Relaxed structures from a DFT study of Y on Mo's site beside a vacancy of Se in free-standing monolayer 2H-MoSe2

They can include metastable forms and reference structures, such as a clean host or a free molecule. Learned potentials proposed many of the starting structures, and made any amorphous part.

A slab (Mo35Se71Y, charge -1), relaxed in r2SCAN+rVV10:
107
Lattice="19.822 0 0 -9.911 17.1663 0 0 0 19" pbc="T T F"
Se 0 2.136 7.69
Se -1.701 4.89 7.8
Se 1.701 4.89 7.8
Se 3.322 1.903 7.877
Se 16.501 1.903 7.877
Se 4.971 4.778 7.944
Se 14.851 4.778 7.944
Se -3.323 7.666 7.935
Se 0 7.703 7.896
Se 3.323 7.666 7.935
Se -1.654 10.515 7.947
Se 1.653 10.515 7.947
Se -4.882 16.19 7.947
Se 4.882 16.19 7.947
Se 6.621 1.914 7.953
Se 9.911 1.918 7.977
Se 13.201 1.914 7.952
Se 8.264 4.776 7.979
Se 11.558 4.776 7.979
Se 6.617 7.636 7.979
Se 9.911 7.632 7.995
Se 13.205 7.636 7.979
Se -4.948 10.484 7.974
Se 4.948 10.484 7.974
Se 8.264 10.49 7.999
Se 11.558 10.49 7.999
Se -6.56 13.298 7.978
Se -3.283 13.344 7.965
Se 3.283 13.344 7.965
Se 6.56 13.297 7.978
Se 0 13.357 7.961
Se 9.911 13.366 8.019
Se -8.143 16.121 7.96
Se 8.143 16.121 7.959
Se -1.629 16.211 7.957
Se 1.629 16.211 7.957
Mo -1.61 3.005 9.382
Mo 1.61 3.006 9.382
Mo 0 5.75 9.489
Mo 6.644 0.003 9.611
Mo 9.911 0.001 9.626
Mo 13.177 0.003 9.611
Y 0 0.217 9.644
Mo 4.933 2.861 9.577
Mo 8.252 2.866 9.629
Mo 11.571 2.866 9.629
Mo 14.889 2.861 9.577
Mo -3.291 5.748 9.57
Mo 3.291 5.748 9.57
Mo 6.601 5.726 9.625
Mo 9.911 5.722 9.644
Mo 13.221 5.725 9.625
Mo -4.948 8.58 9.627
Mo -1.654 8.6 9.586
Mo 1.654 8.6 9.586
Mo 4.948 8.58 9.627
Mo -6.583 11.415 9.648
Mo -3.29 11.442 9.627
Mo 0 11.448 9.613
Mo 3.29 11.442 9.626
Mo 6.583 11.415 9.647
Mo -8.175 14.255 9.646
Mo -4.918 14.29 9.628
Mo -1.641 14.307 9.624
Mo 1.641 14.307 9.624
Mo 4.918 14.29 9.627
Mo 8.175 14.255 9.646
Mo -6.531 17.155 9.576
Mo 6.531 17.154 9.576
Mo 8.257 8.582 9.651
Mo 11.565 8.582 9.651
Mo 9.911 11.449 9.659
Se 3.128 1.956 11.142
Se 16.694 1.955 11.142
Se -1.581 4.747 11.169
Se 1.581 4.748 11.169
Se 4.916 4.758 11.245
Se 14.906 4.757 11.245
Se 0 7.608 11.206
Se 6.569 1.917 11.264
Se 9.911 1.913 11.283
Se 13.253 1.917 11.264
Se 8.246 4.767 11.291
Se 11.576 4.767 11.291
Se -3.278 7.616 11.257
Se 3.278 7.617 11.257
Se 6.591 7.621 11.294
Se 9.911 7.624 11.306
Se 13.231 7.62 11.294
Se -4.926 10.471 11.296
Se -1.64 10.479 11.271
Se 1.639 10.479 11.27
Se 4.926 10.471 11.296
Se 8.253 10.487 11.31
Se 11.569 10.487 11.31
Se -6.545 13.309 11.304
Se -3.278 13.346 11.289
Se 0 13.347 11.281
Se 3.278 13.346 11.289
Se 6.545 13.309 11.304
Se 9.911 13.383 11.287
Se -8.098 16.162 11.302
Se -4.906 16.228 11.262
Se -1.641 16.216 11.284
Se 1.641 16.216 11.284
Se 4.905 16.227 11.262
Se 8.098 16.162 11.302

A slab (Mo35Se71Y, charge -1, net moment 4 μB), relaxed in r2SCAN+rVV10:
107
Lattice="19.822 0 0 -9.911 17.1663 0 0 0 19" pbc="T T F"
Se -0.002 2.081 7.727
Se -1.69 4.926 7.678
Se 1.688 4.926 7.678
Se 3.367 1.848 7.774
Se 16.454 1.849 7.776
Se 4.973 4.772 7.836
Se 14.847 4.772 7.837
Se -3.329 7.685 7.826
Se -0.001 7.705 7.805
Se 3.327 7.685 7.825
Se 6.629 1.905 7.856
Se 9.911 1.911 7.874
Se 13.192 1.905 7.857
Se 8.266 4.771 7.871
Se 11.555 4.771 7.871
Se 6.619 7.64 7.871
Se 9.91 7.635 7.886
Se 13.202 7.64 7.872
Se -4.959 10.501 7.874
Se -1.655 10.521 7.851
Se 1.654 10.521 7.851
Se 4.957 10.501 7.874
Se 8.265 10.499 7.904
Se 11.555 10.499 7.905
Se -6.6 13.333 7.912
Se -3.292 13.346 7.875
Se 3.291 13.346 7.876
Se 6.598 13.333 7.913
Se 0 13.358 7.867
Se 9.91 13.368 7.944
Se -8.192 16.168 7.924
Se -4.892 16.175 7.864
Se -1.634 16.207 7.867
Se 1.633 16.207 7.867
Se 4.891 16.176 7.866
Se 8.189 16.169 7.925
Mo -1.744 3.03 9.267
Mo 1.742 3.028 9.265
Mo -0.001 5.759 9.401
Mo 6.64 -0.001 9.522
Mo 9.91 0.001 9.53
Mo 13.181 -0.001 9.524
Mo 4.944 2.849 9.48
Mo 14.876 2.849 9.482
Mo 8.257 2.863 9.528
Mo 11.563 2.863 9.528
Mo 6.604 5.724 9.513
Mo 9.91 5.722 9.535
Mo 13.217 5.724 9.515
Mo -3.299 5.764 9.452
Mo 3.298 5.764 9.451
Mo -4.955 8.591 9.52
Mo -1.658 8.607 9.486
Mo 1.657 8.606 9.486
Mo 4.953 8.591 9.52
Mo 8.258 8.581 9.545
Mo 11.562 8.581 9.545
Mo -3.295 11.443 9.531
Mo 3.293 11.443 9.531
Mo -0.001 11.45 9.518
Mo -4.919 14.29 9.548
Mo -1.642 14.303 9.532
Mo 1.641 14.303 9.532
Mo 4.918 14.29 9.549
Mo -6.518 17.116 9.52
Mo 6.517 17.117 9.522
Mo -6.589 11.424 9.555
Mo 6.587 11.424 9.555
Mo 9.91 11.444 9.575
Mo -8.226 14.261 9.599
Mo 8.224 14.261 9.6
Y 0 0.201 9.751
Se 3.165 1.923 11.075
Se 16.655 1.924 11.077
Se -1.621 4.762 11.062
Se 1.619 4.761 11.06
Se 4.916 4.764 11.129
Se 14.904 4.765 11.13
Se -0.001 7.618 11.111
Se 3.287 7.625 11.15
Se 6.579 1.919 11.169
Se 9.91 1.913 11.186
Se 13.241 1.92 11.17
Se 8.246 4.77 11.182
Se 11.574 4.77 11.183
Se -3.289 7.626 11.15
Se 6.593 7.619 11.183
Se 9.91 7.622 11.199
Se 13.228 7.619 11.184
Se -4.932 10.473 11.198
Se -1.642 10.48 11.174
Se 1.641 10.48 11.174
Se 4.931 10.473 11.198
Se 8.248 10.476 11.214
Se 11.572 10.477 11.214
Se -6.555 13.309 11.222
Se -3.276 13.338 11.2
Se -0.001 13.345 11.188
Se 3.275 13.338 11.2
Se 6.554 13.309 11.222
Se 9.91 13.345 11.243
Se -4.885 16.208 11.195
Se -1.638 16.214 11.19
Se 1.636 16.214 11.191
Se 4.883 16.208 11.197
Se -8.064 16.138 11.322
Se 8.063 16.139 11.322

A slab (Mo35Se71Y, charge -1, net moment 2 μB), relaxed in HSE06:
107
Lattice="19.6876 0 0 -9.8438 17.05 0 0 0 19" pbc="T T F"
Se 0.012 2.074 7.674
Se -1.678 4.878 7.694
Se 1.685 4.891 7.694
Se 3.286 1.853 7.824
Se 16.405 1.85 7.835
Se -3.305 7.625 7.85
Se 0.001 7.669 7.812
Se 6.565 1.897 7.882
Se 9.844 1.903 7.902
Se 13.124 1.897 7.888
Se 4.934 4.737 7.863
Se 8.206 4.738 7.902
Se 11.481 4.737 7.903
Se 14.756 4.737 7.864
Se 3.307 7.63 7.85
Se 6.572 7.583 7.899
Se 9.843 7.577 7.915
Se 13.115 7.582 7.898
Se -4.924 10.426 7.894
Se 4.925 10.428 7.897
Se 8.207 10.417 7.929
Se 11.48 10.417 7.929
Se -1.645 10.457 7.866
Se 1.646 10.458 7.867
Se -6.556 13.237 7.929
Se 6.557 13.239 7.932
Se -3.272 13.259 7.895
Se 0.001 13.275 7.886
Se 3.273 13.26 7.897
Se -8.119 16.034 7.902
Se 8.118 16.045 7.915
Se -4.862 16.068 7.875
Se -1.625 16.104 7.89
Se 1.626 16.105 7.893
Se 4.861 16.069 7.886
Se 9.844 13.257 7.955
Mo -1.601 3.041 9.305
Mo 1.604 3.046 9.283
Mo 0.001 5.732 9.4
Mo 6.584 0.001 9.536
Mo 9.843 0.005 9.547
Mo 13.102 0.001 9.542
Mo 4.887 2.838 9.496
Mo 8.192 2.843 9.547
Mo 11.493 2.843 9.549
Mo 14.8 2.844 9.503
Mo -3.267 5.714 9.474
Mo 3.266 5.718 9.474
Mo 6.55 5.682 9.537
Mo 13.138 5.681 9.537
Mo -4.917 8.53 9.536
Mo 4.919 8.531 9.538
Mo -1.644 8.552 9.493
Mo 1.645 8.554 9.494
Mo -3.273 11.366 9.541
Mo 0 11.378 9.527
Mo 3.274 11.368 9.544
Mo -1.632 14.209 9.544
Mo 1.632 14.21 9.546
Mo -6.475 16.992 9.524
Mo 6.48 16.99 9.535
Mo 9.844 5.68 9.558
Mo 8.201 8.515 9.566
Mo 11.486 8.514 9.565
Mo -6.54 11.342 9.568
Mo 6.542 11.344 9.571
Mo 9.843 11.355 9.589
Mo 11.505 14.145 9.602
Mo -4.89 14.198 9.558
Mo 4.891 14.198 9.562
Mo 8.184 14.153 9.604
Y 0.02 0.149 9.71
Se 3.072 1.93 11.049
Se 16.594 1.92 11.06
Se 4.871 4.727 11.148
Se -1.571 4.752 11.09
Se 1.573 4.75 11.08
Se 0 7.576 11.109
Se 6.514 1.906 11.176
Se 9.842 1.902 11.196
Se 13.17 1.909 11.18
Se 8.186 4.734 11.196
Se 11.5 4.735 11.197
Se 14.816 4.732 11.152
Se -3.257 7.573 11.154
Se 3.258 7.575 11.157
Se 6.543 7.565 11.198
Se 9.844 7.566 11.214
Se 13.145 7.565 11.196
Se -4.896 10.402 11.205
Se -1.63 10.413 11.175
Se 1.629 10.414 11.177
Se 4.897 10.404 11.207
Se 8.191 10.401 11.224
Se 11.498 10.401 11.222
Se -6.518 13.22 11.223
Se 6.521 13.223 11.227
Se 9.846 13.244 11.247
Se -3.258 13.251 11.203
Se -0.001 13.258 11.193
Se 3.257 13.251 11.206
Se -4.863 16.101 11.203
Se -1.633 16.107 11.195
Se 1.629 16.107 11.198
Se 4.859 16.099 11.207
Se -8.013 16.019 11.326
Se 8.022 16.029 11.318

A slab (Mo35Se71Y, charge -1), relaxed in HSE06:
107
Lattice="19.6876 0 0 -9.8438 17.05 0 0 0 19" pbc="T T F"
Se 0 2.1 7.684
Se -1.683 4.826 7.83
Se 1.683 4.826 7.83
Se 3.3 1.9 7.91
Se 16.387 1.901 7.91
Se 0 7.638 7.914
Se 6.577 1.9 7.978
Se 9.844 1.904 7.999
Se 13.11 1.9 7.978
Se 4.938 4.745 7.966
Se 8.208 4.742 7.997
Se 11.479 4.742 7.997
Se 14.75 4.744 7.967
Se -3.297 7.604 7.951
Se 3.297 7.604 7.951
Se 6.572 7.584 7.994
Se 9.844 7.581 8.009
Se 13.116 7.584 7.994
Se -4.913 10.41 7.99
Se -1.642 10.44 7.963
Se 1.642 10.44 7.963
Se 4.913 10.41 7.99
Se 8.209 10.423 8.012
Se 11.478 10.423 8.012
Se -6.505 13.207 7.991
Se 6.505 13.207 7.991
Se -3.26 13.256 7.984
Se 0 13.267 7.979
Se 3.26 13.256 7.984
Se 9.844 13.297 8.047
Se -8.081 16.017 7.993
Se 8.082 16.017 7.993
Se -4.855 16.089 7.976
Se -1.619 16.103 7.979
Se 1.619 16.103 7.979
Se 4.855 16.09 7.977
Mo -1.601 2.961 9.419
Mo 1.6 2.962 9.419
Mo 0 5.701 9.504
Mo 3.355 0.006 9.604
Mo 6.603 0.002 9.63
Mo 9.844 -0.001 9.641
Mo 13.085 0.002 9.63
Mo 16.333 0.007 9.604
Mo 4.906 2.846 9.599
Mo 8.197 2.849 9.644
Mo 11.49 2.849 9.644
Mo 14.781 2.846 9.599
Mo -3.268 5.703 9.583
Mo 3.267 5.704 9.583
Mo 6.56 5.689 9.636
Mo 13.128 5.689 9.636
Mo -4.913 8.518 9.634
Mo -1.642 8.537 9.594
Mo 1.642 8.537 9.594
Mo 4.913 8.518 9.634
Mo -3.266 11.364 9.634
Mo 0 11.368 9.622
Mo 3.266 11.364 9.634
Mo -4.884 14.19 9.641
Mo -1.629 14.21 9.636
Mo 1.629 14.21 9.636
Mo 4.884 14.19 9.641
Y 0 0.256 9.688
Mo 9.844 5.685 9.653
Mo 8.201 8.527 9.657
Mo 11.487 8.527 9.657
Mo -6.539 11.339 9.655
Mo 6.539 11.339 9.655
Mo 9.844 11.374 9.666
Mo -8.089 14.165 9.661
Mo 8.089 14.165 9.661
Se 3.127 1.952 11.168
Se 16.561 1.952 11.169
Se -1.568 4.709 11.181
Se 1.568 4.71 11.181
Se 0 7.551 11.209
Se 6.532 1.904 11.275
Se 9.844 1.9 11.29
Se 13.155 1.904 11.276
Se 4.887 4.733 11.253
Se 8.192 4.738 11.295
Se 11.496 4.738 11.295
Se 14.8 4.733 11.254
Se -3.254 7.562 11.259
Se 3.254 7.562 11.259
Se 6.548 7.572 11.294
Se 9.844 7.576 11.305
Se 13.14 7.572 11.294
Se -4.892 10.396 11.294
Se -1.628 10.404 11.271
Se 1.628 10.404 11.271
Se 4.892 10.396 11.294
Se 8.199 10.419 11.31
Se 11.489 10.419 11.31
Se -6.488 13.209 11.314
Se 6.488 13.209 11.314
Se -3.253 13.253 11.293
Se 0 13.252 11.284
Se 3.253 13.253 11.293
Se 9.844 13.304 11.281
Se -8.031 16.039 11.316
Se 8.031 16.039 11.316
Se -4.869 16.117 11.274
Se -1.627 16.103 11.293
Se 1.627 16.103 11.293
Se 4.87 16.117 11.274

A slab (Mo35Se71Y, charge -1, net moment 4 μB), relaxed in HSE06:
107
Lattice="19.6876 0 0 -9.8438 17.05 0 0 0 19" pbc="T T F"
Se 0 2.07 7.741
Se -1.68 4.906 7.679
Se 1.68 4.906 7.679
Se 3.35 1.824 7.786
Se 16.338 1.824 7.786
Se 4.943 4.741 7.843
Se 14.745 4.741 7.842
Se -3.307 7.638 7.834
Se 3.307 7.638 7.834
Se 0 7.657 7.815
Se 6.588 1.888 7.864
Se 9.844 1.895 7.882
Se 13.1 1.888 7.863
Se 8.212 4.738 7.879
Se 11.475 4.738 7.879
Se 6.575 7.589 7.882
Se 9.844 7.583 7.897
Se 13.112 7.59 7.882
Se -4.925 10.431 7.887
Se 4.925 10.431 7.887
Se 8.209 10.425 7.918
Se 11.479 10.425 7.918
Se -1.644 10.451 7.863
Se 1.643 10.45 7.863
Se -6.556 13.24 7.926
Se 6.556 13.239 7.925
Se -3.269 13.252 7.888
Se 0 13.265 7.88
Se 3.269 13.252 7.888
Se -8.116 16.046 7.917
Se 8.116 16.045 7.917
Se -4.85 16.057 7.874
Se -1.621 16.093 7.878
Se 1.62 16.093 7.878
Se 4.85 16.057 7.873
Se 9.844 13.268 7.953
Mo -1.735 3.024 9.262
Mo 1.735 3.024 9.262
Mo 0 5.724 9.401
Mo 9.844 -0.001 9.534
Mo 4.916 2.831 9.479
Mo 8.203 2.842 9.529
Mo 11.484 2.842 9.528
Mo 14.771 2.831 9.479
Mo -3.279 5.728 9.451
Mo 3.279 5.728 9.451
Mo 6.56 5.684 9.515
Mo 9.844 5.682 9.537
Mo 13.127 5.684 9.515
Mo -4.921 8.533 9.524
Mo -1.647 8.548 9.49
Mo 1.646 8.548 9.49
Mo 4.921 8.533 9.524
Mo -3.272 11.363 9.537
Mo 0 11.371 9.525
Mo 3.271 11.363 9.537
Mo -1.63 14.203 9.538
Mo 1.63 14.203 9.538
Mo -6.46 16.988 9.523
Mo -3.246 17.046 9.526
Mo 3.246 17.046 9.526
Mo 6.46 16.988 9.523
Mo 8.203 8.519 9.55
Mo 11.484 8.519 9.55
Mo -6.542 11.344 9.562
Mo 6.542 11.344 9.562
Mo 9.844 11.361 9.581
Mo -4.884 14.191 9.554
Mo 4.883 14.191 9.554
Mo 8.177 14.155 9.602
Mo 11.51 14.155 9.602
Y 0 0.144 9.728
Se 3.154 1.907 11.062
Se 16.533 1.907 11.062
Se -1.612 4.734 11.058
Se 1.611 4.734 11.058
Se 4.883 4.732 11.122
Se 14.804 4.732 11.122
Se -3.266 7.573 11.146
Se 0 7.566 11.107
Se 3.266 7.573 11.146
Se 6.537 1.907 11.163
Se 9.844 1.9 11.18
Se 13.151 1.907 11.163
Se 8.191 4.736 11.177
Se 11.496 4.736 11.177
Se 6.548 7.564 11.18
Se 9.844 7.567 11.197
Se 13.139 7.564 11.18
Se -4.898 10.4 11.198
Se -1.63 10.406 11.173
Se 1.63 10.406 11.173
Se 4.898 10.4 11.198
Se 8.192 10.402 11.213
Se 11.496 10.402 11.213
Se -6.514 13.219 11.22
Se -3.253 13.244 11.2
Se 3.253 13.245 11.2
Se 6.514 13.219 11.22
Se 9.844 13.248 11.242
Se 0 13.252 11.188
Se -4.844 16.092 11.196
Se -1.625 16.102 11.188
Se 1.625 16.102 11.188
Se 4.844 16.093 11.195
Se -7.998 16.025 11.321
Se 7.997 16.025 11.321

A slab (Mo35Se71Y, charge -1), relaxed in HSE06:
107
Lattice="19.6876 0 0 -9.8438 17.05 0 0 0 19" pbc="T T F"
Se 0.002 2.075 7.677
Se -1.679 4.886 7.7
Se 1.68 4.888 7.699
Se 3.301 1.844 7.83
Se 16.392 1.843 7.835
Se 0.001 7.664 7.824
Se 6.572 1.895 7.891
Se 9.846 1.9 7.91
Se 13.12 1.895 7.894
Se 4.936 4.738 7.868
Se 8.209 4.737 7.908
Se 11.481 4.736 7.909
Se 14.754 4.737 7.871
Se -3.305 7.628 7.858
Se 3.307 7.628 7.857
Se 6.574 7.583 7.906
Se 9.845 7.577 7.921
Se 13.115 7.583 7.906
Se -4.924 10.427 7.903
Se 4.925 10.427 7.904
Se 8.208 10.418 7.937
Se 11.48 10.418 7.936
Se -1.644 10.454 7.876
Se 1.646 10.454 7.876
Se -6.555 13.238 7.939
Se 6.555 13.237 7.941
Se -3.27 13.256 7.904
Se 0.001 13.272 7.895
Se 3.271 13.256 7.906
Se -8.117 16.044 7.925
Se 8.114 16.043 7.927
Se -4.854 16.065 7.889
Se -1.622 16.101 7.899
Se 1.625 16.101 7.901
Se 4.856 16.065 7.892
Se 9.844 13.261 7.962
Mo -1.625 3.039 9.302
Mo 1.631 3.038 9.297
Mo 0.001 5.727 9.411
Mo 6.59 -0.001 9.547
Mo 13.099 -0.001 9.55
Mo 4.895 2.84 9.505
Mo 14.795 2.84 9.509
Mo -3.27 5.717 9.48
Mo 3.272 5.717 9.478
Mo 6.554 5.681 9.543
Mo 13.136 5.681 9.544
Mo -4.918 8.53 9.545
Mo 4.919 8.53 9.544
Mo -1.644 8.551 9.503
Mo 1.646 8.55 9.503
Mo 0.001 11.375 9.537
Mo -6.471 16.988 9.537
Mo 6.472 16.987 9.542
Mo 9.845 0.003 9.556
Mo 8.197 2.842 9.555
Mo 11.493 2.842 9.556
Mo 9.845 5.68 9.564
Mo 8.203 8.515 9.573
Mo 11.487 8.515 9.573
Mo -6.541 11.343 9.577
Mo 6.542 11.342 9.578
Mo -3.272 11.365 9.551
Mo 3.273 11.365 9.552
Mo 9.844 11.358 9.596
Mo -4.887 14.195 9.568
Mo -1.631 14.207 9.554
Mo 1.632 14.207 9.555
Mo 4.887 14.195 9.57
Mo 8.182 14.152 9.612
Mo 11.506 14.153 9.611
Y -0.002 0.184 9.719
Se 3.104 1.917 11.065
Se 16.587 1.917 11.068
Se -1.578 4.747 11.092
Se 1.581 4.745 11.089
Se 0.001 7.572 11.119
Se 6.521 1.907 11.185
Se 9.844 1.901 11.205
Se 13.168 1.907 11.188
Se 4.875 4.73 11.155
Se 8.189 4.734 11.203
Se 11.501 4.734 11.204
Se 14.815 4.731 11.157
Se -3.259 7.573 11.164
Se 3.26 7.572 11.163
Se 6.545 7.564 11.204
Se 9.845 7.566 11.221
Se 13.144 7.565 11.204
Se -4.896 10.402 11.214
Se -1.629 10.41 11.186
Se 1.63 10.41 11.186
Se 4.897 10.4 11.215
Se 8.192 10.401 11.231
Se 11.497 10.402 11.23
Se -6.518 13.221 11.232
Se -3.256 13.248 11.213
Se 3.256 13.247 11.215
Se 6.519 13.22 11.234
Se 0 13.255 11.203
Se -4.854 16.096 11.213
Se -1.628 16.105 11.206
Se 1.628 16.104 11.207
Se 4.854 16.095 11.216
Se 9.845 13.247 11.255
Se -8.015 16.028 11.319
Se 8.015 16.026 11.323

A slab (Mo35Se71Y, charge -2, net moment 1 μB), relaxed in r2SCAN+rVV10:
107
Lattice="19.822 0 0 -9.911 17.1663 0 0 0 19" pbc="T T F"
Se 0.009 2.091 7.662
Se -1.681 4.904 7.737
Se 16.52 1.867 7.849
Se 1.696 4.87 7.761
Se 3.32 1.895 7.853
Se 6.613 1.91 7.923
Se 9.912 1.912 7.939
Se 13.214 1.907 7.916
Se 4.966 4.774 7.905
Se 8.264 4.769 7.939
Se 11.563 4.768 7.938
Se 14.862 4.766 7.896
Se 6.615 7.634 7.936
Se 9.912 7.629 7.949
Se 13.21 7.633 7.933
Se -3.321 7.672 7.886
Se 0.006 7.705 7.853
Se 3.321 7.668 7.888
Se -4.954 10.496 7.928
Se -1.655 10.521 7.903
Se 1.653 10.52 7.905
Se 4.95 10.491 7.929
Se -6.592 13.33 7.947
Se 3.286 13.344 7.926
Se 6.582 13.315 7.944
Se -3.295 13.353 7.927
Se -0.003 13.361 7.921
Se -8.175 16.145 7.88
Se 8.159 16.134 7.912
Se -4.915 16.197 7.915
Se -1.642 16.213 7.924
Se 1.631 16.21 7.925
Se 4.887 16.175 7.907
Se 8.261 10.49 7.956
Se 11.56 10.491 7.956
Se 9.913 13.355 7.972
Mo -1.597 3.028 9.327
Mo 1.625 2.992 9.369
Mo 0.007 5.757 9.448
Mo 4.929 2.863 9.547
Mo 14.906 2.853 9.535
Mo -3.285 5.747 9.515
Mo 3.289 5.755 9.524
Mo -1.651 8.604 9.538
Mo 1.656 8.605 9.541
Mo 6.532 17.105 9.548
Mo 9.908 -0.001 9.589
Mo 8.254 2.862 9.592
Mo 11.577 2.858 9.589
Mo 6.601 5.723 9.582
Mo 9.914 5.719 9.6
Mo 13.231 5.718 9.578
Mo -4.947 8.587 9.578
Mo 4.946 8.586 9.58
Mo 8.257 8.579 9.604
Mo 11.568 8.577 9.603
Mo -6.585 11.427 9.602
Mo -3.294 11.446 9.582
Mo 3.291 11.442 9.584
Mo 6.581 11.42 9.604
Mo 9.909 11.441 9.616
Mo -0.002 11.451 9.571
Mo -8.226 14.259 9.613
Mo -4.931 14.299 9.591
Mo -1.645 14.306 9.585
Mo 1.641 14.302 9.586
Mo 4.919 14.287 9.591
Mo 8.215 14.251 9.614
Mo -6.55 17.161 9.553
Mo -3.283 17.163 9.578
Mo 3.278 17.163 9.576
Y 0.033 0.17 9.651
Se 3.142 1.943 11.125
Se 16.722 1.923 11.091
Se -1.577 4.754 11.125
Se 1.589 4.756 11.133
Se 6.567 1.915 11.228
Se 9.915 1.911 11.245
Se 13.268 1.915 11.223
Se 4.912 4.766 11.204
Se 8.247 4.767 11.247
Se 11.583 4.764 11.244
Se 14.922 4.753 11.196
Se -3.277 7.618 11.205
Se 0.002 7.616 11.163
Se 3.278 7.623 11.212
Se 6.59 7.621 11.245
Se 13.236 7.618 11.243
Se -4.932 10.478 11.249
Se -1.643 10.481 11.225
Se 1.639 10.482 11.227
Se -3.289 13.348 11.247
Se -0.004 13.346 11.241
Se 3.28 13.341 11.25
Se -4.929 16.226 11.233
Se -1.649 16.214 11.246
Se 1.642 16.213 11.244
Se 4.904 16.209 11.237
Se 9.913 7.623 11.258
Se 4.929 10.474 11.252
Se 8.25 10.483 11.263
Se 11.572 10.484 11.262
Se -6.571 13.327 11.258
Se 6.563 13.315 11.263
Se 9.913 13.359 11.262
Se 8.103 16.149 11.311
Se -8.112 16.159 11.338

A slab (Mo35Se71Y, charge -2, net moment 3 μB), relaxed in r2SCAN+rVV10:
107
Lattice="19.822 0 0 -9.911 17.1663 0 0 0 19" pbc="T T F"
Se 0.008 2.082 7.71
Se -1.683 4.925 7.68
Se 1.694 4.89 7.71
Se 16.455 1.847 7.762
Se 3.38 1.87 7.778
Se 14.849 4.773 7.834
Se -3.324 7.683 7.83
Se 0.006 7.695 7.813
Se 3.324 7.679 7.834
Se 6.632 1.904 7.865
Se 9.909 1.908 7.879
Se 13.189 1.901 7.852
Se 4.973 4.776 7.851
Se 8.265 4.772 7.879
Se 11.554 4.772 7.875
Se 6.617 7.641 7.883
Se 9.909 7.638 7.896
Se 13.204 7.643 7.876
Se -4.955 10.502 7.88
Se -1.653 10.517 7.856
Se 1.653 10.516 7.858
Se 4.953 10.496 7.883
Se 8.262 10.5 7.91
Se 11.556 10.502 7.91
Se -6.591 13.332 7.905
Se -3.291 13.347 7.879
Se 3.286 13.34 7.878
Se 6.586 13.321 7.903
Se -0.001 13.354 7.872
Se 9.913 13.368 7.941
Se -8.175 16.146 7.854
Se 8.17 16.146 7.887
Se -4.905 16.186 7.867
Se -1.637 16.204 7.869
Se 1.629 16.202 7.868
Se 4.885 16.169 7.861
Mo -1.737 3.017 9.255
Mo 1.747 2.971 9.302
Mo 0.004 5.751 9.409
Mo 14.875 2.845 9.472
Mo 4.952 2.851 9.492
Mo 8.262 2.863 9.534
Mo 11.566 2.861 9.528
Mo 6.608 5.725 9.525
Mo 9.912 5.723 9.541
Mo 13.219 5.723 9.515
Mo -3.297 5.76 9.452
Mo 3.295 5.768 9.465
Mo -4.952 8.59 9.525
Mo -1.653 8.602 9.492
Mo 1.657 8.604 9.496
Mo 4.948 8.589 9.53
Mo -3.291 11.442 9.535
Mo -0.001 11.447 9.525
Mo 3.29 11.441 9.538
Mo -4.923 14.292 9.546
Mo -1.641 14.302 9.536
Mo 1.641 14.299 9.535
Mo 4.916 14.284 9.546
Mo 6.522 17.115 9.504
Mo -6.528 17.16 9.51
Mo -3.269 17.159 9.526
Mo -0.002 17.162 9.533
Mo 3.267 17.162 9.52
Mo 8.257 8.585 9.554
Mo 11.565 8.583 9.551
Mo -6.585 11.429 9.557
Mo 6.582 11.425 9.56
Mo 9.908 11.446 9.575
Mo -8.213 14.259 9.582
Mo 8.207 14.263 9.581
Y 0.05 0.147 9.653
Se 3.199 1.925 11.101
Se 16.651 1.919 11.059
Se -1.617 4.746 11.057
Se 1.624 4.744 11.066
Se 4.919 4.767 11.139
Se 14.907 4.757 11.127
Se 0.001 7.61 11.118
Se 6.586 1.913 11.174
Se 9.914 1.909 11.188
Se 13.246 1.916 11.165
Se 8.25 4.768 11.19
Se 11.578 4.767 11.184
Se -3.285 7.619 11.152
Se 3.284 7.625 11.164
Se 6.593 7.621 11.192
Se 9.912 7.624 11.205
Se 13.231 7.617 11.186
Se -4.931 10.475 11.201
Se -1.642 10.477 11.179
Se 1.639 10.479 11.182
Se 4.929 10.474 11.205
Se 8.249 10.485 11.219
Se 11.572 10.485 11.216
Se -6.559 13.321 11.22
Se -3.28 13.342 11.201
Se -0.001 13.343 11.193
Se 3.276 13.339 11.203
Se 6.556 13.317 11.223
Se 9.913 13.365 11.224
Se -4.91 16.218 11.186
Se -1.641 16.21 11.195
Se 1.638 16.211 11.191
Se 4.893 16.209 11.185
Se -8.082 16.151 11.32
Se 8.087 16.156 11.284
